First-principles data

WCoNi2 (I-4m2, No. 119); DFT-r2SCAN; distance between the nearest cobalt and nickel atoms: 2.54 angstrom; distance between the nearest tungsten and cobalt atoms: 2.54 angstrom; distance between the nearest tungsten and nickel atoms: 2.54 angstrom